{"compound": "monoclinic VSr2O4F", "space_group": "C2/c", "method": "r²SCAN", "net magnetization [μB per atom]": 0.00}